* monoclinic CsRbSiTeS2 (C2/m): r2SCAN meta-GGA Eg (r2SCAN, no SOC) 2.41 eV
* triclinic C17H15N2O3P (P-1): r2SCAN meta-GGA Eg (r2SCAN, no SOC) 3.56 eV
* Ca2BiF (P21/c): r2SCAN meta-GGA Eg (r2SCAN, no SOC) 1.50 eV
* Sr6Bi2SbP (P21/c): r2SCAN meta-GGA Eg (r2SCAN, no SOC) 0.99 eV
* triclinic C17H20F2N4O3S (P1): r2SCAN meta-GGA Eg (r2SCAN, no SOC) 3.19 eV
* trigonal BiTeBr (P3m1): r2SCAN meta-GGA Eg (r2SCAN, no SOC) 1.46 eV; vs experiment: optical gap = 0.55 eV (light polarised E parallel to c)
* alpha-Rb2Al2O(BO3)2: r2SCAN meta-GGA Eg (r2SCAN, no SOC) 4.92 eV
* rhombohedral Tl2AtBr (R-3m): r2SCAN meta-GGA Eg (r2SCAN, no SOC) 2.03 eV
* trigonal SrAlGeH (P3m1): r2SCAN meta-GGA Eg (r2SCAN, no SOC) 1.02 eV
* Ag3Sc3ZrS8 (R-3m): r2SCAN meta-GGA Eg (r2SCAN, no SOC) 1.49 eV
* Cs2AtBr7 (I4/mmm): r2SCAN meta-GGA Eg (r2SCAN, no SOC) 1.78 eV
* cubic MgSe (Pm-3n): r2SCAN meta-GGA Eg (r2SCAN, no SOC) 3.00 eV; vs experiment: MgSe (zincblende, F-43m): band gap = 4.0 eV
* monoclinic Cs4RbReO6 (C2/m): r2SCAN meta-GGA Eg (r2SCAN, no SOC) 2.64 eV
* C14H24F4N4Ti (P-1): r2SCAN meta-GGA Eg (r2SCAN, no SOC) 2.56 eV
* rhombohedral RbAsF6 (R-3): r2SCAN meta-GGA Eg (r2SCAN, no SOC) 6.65 eV
* triclinic C20H14F4O4 (P-1): r2SCAN meta-GGA Eg (r2SCAN, no SOC) 2.19 eV
* tetragonal LaCeAsO2 (I4mm): r2SCAN meta-GGA Eg (r2SCAN, no SOC) 0.29 eV
* rhombohedral Cs4RbK3H8 (R-3m): r2SCAN meta-GGA Eg (r2SCAN, no SOC) 2.81 eV
* monoclinic K2Hg3Br8 (C2/m): r2SCAN meta-GGA Eg (r2SCAN, no SOC) 2.66 eV
* triclinic C20H14N2O8 (P-1): r2SCAN meta-GGA Eg (r2SCAN, no SOC) 1.17 eV
* trigonal Cs3SnGe2Cl9 (P-3m1): r2SCAN meta-GGA Eg (r2SCAN, no SOC) 0.85 eV
* LaBrCl2 (P21/m): r2SCAN meta-GGA Eg (r2SCAN, no SOC) 3.95 eV
* orthorhombic BaB2Se4 (Cccm): r2SCAN meta-GGA Eg (r2SCAN, no SOC) 1.95 eV
* KNaBa2(BO3)2 (C2/m): r2SCAN meta-GGA Eg (r2SCAN, no SOC) 4.02 eV